Computed values

1. monoclinic Ti2Cr6CN3 (space group #5): PBEsol avg. distance from Ti to its 3 NNs 2.004 Å, avg. distance from Cr to its 3 NNs 1.935 Å